Within rev-vdW-DF2, atomic Al adsorbed on Ni(111) is found to have a shortest bond from adsorbate Al to surface Ni of 2.34 Å. P42/nmc tetragonal ZrO₂:N (3.12% of anion sites) with charge-compensating V_O (1.56% of O sites) (Zr₃₂O₆₁N₂ supercell, zero stress) was studied in r²SCAN+rVV10 (remark: this method missed its lab check), where its mean static permittivity (at fixed strain) equals 44.2, its lowest principal static permittivity (at fixed strain) equals 19.8, its middle principal static permittivity (at fixed strain) equals 55.3 and its highest principal static permittivity (at fixed strain) equals 57.6. Within LAK on r²SCAN geometries, an In atom (bonded to 4 O and 1 H; to 5 O without the defect; 1.81 Å from the defect) at an O vacancy holding one H (charge -1; as H on metal; the missing O was bonded to 1 In and 2 Zn; nearest metals Zn at 1.9 Å, In at 2.4 Å, Zn at 2.8 Å, Ga at 3.2 Å and Ga at 3.4 Å) in low-density amorphous InGaZnO₄ (5.24 g/cm³) (remark: such values missed their lab check, which had only other elements; a learned potential made the glass; metals trap two of the electrons, and in HSE06 such forms are almost never as stable as charge +1) is found to have a quadrupole coupling C_Q of ¹¹⁵In of 362 MHz. (Ca, Si)-codoped AlN in the rocksalt structure (8.33% and 8.33% of cation sites, respectively) (cell and ions relaxed to zero stress, single Al₄₀Ca₄Si₄N₄₈ SQS cell) was studied in DFT-r2SCAN (remark: the same calculation in r2SCAN+rVV10 missed its lab check), where its energy relative to the wurtzite phase equals 388.0 meV per formula unit. A C atom (bonded to 4 Si at 1.82 to 1.87 Å; 2.6 Å from the defect's centre; 1.5 Å into the 4H-SiC from the interface at the Si face (0001) of 4H-SiC) at a C dangling bond (backed by three Si, a C adatom on the hollow site) (charge 0; spin moment 1 μB; 0.4 Å into the amorphous SiO2 from the interface at the Si face (0001) of 4H-SiC) in a stack of SiO2 on the polar faces of 4H-SiC (model 3) was studied in PBEsol ΔSCF on HSE06 geometries (remark: atoms' shifts narrowly missed their lab check; one small model of the interface; the mean of any spin-split line), where its core-level C 1s binding-energy shift (relative to the mean line inside the 4H-SiC without the defect) equals -0.50 eV. The Ge_{N} defect in wurtzite AlN in P6₃mc, No. 186 (charge 0, spin 1/2, about C1 symmetry, nucleus: Al with 3 N at 1.85 to 1.88 Å and 1 Ge at 2.28 Å, 2.28 Å from the atom with the most spin) was studied in r²SCAN on HSE06 geometries (remark: the isotropic part lacks core polarization), where its isotropic ²⁷Al hyperfine coupling a equals 105 MHz and its axial ²⁷Al hyperfine coupling b (A∥ = a + 2b) equals 17.4 MHz. fluorine-terminated m-HfO₂(001) with a bridging F density of 7.6 nm⁻² was studied in PBEsol ΔSCF on r²SCAN+rVV10 geometries (remark: its lab check passed, but had no case like this; one of several forms of this termination; the surface is metastable, as it has a lower form; its calibration, in a metal, may not carry over), where its core-level Hf 4f7/2 binding energy (interior line, about 5 Å deep, from the vacuum level, calibrated to one measured line) equals 22.15 eV. [Ti(C₂O₄)₂(OH)₂]²⁻(aq) (distorted octahedral, singlet, ligand bound by 4 carboxyl O; ligand, in any protonation state: oxalate) was studied in B3LYP-D4/C-PCM with no outer waters, where its highest harmonic wavenumber equals 3798 cm-1.